Computed values

CsPbCdCl5 (space group C2/c)
functional: r2SCAN+rVV10
ΔHf: -1.62 eV/atom

Nb4C2BiS (space group P-6m2)
functional: r²SCAN
ΔHf: -0.62 eV/atom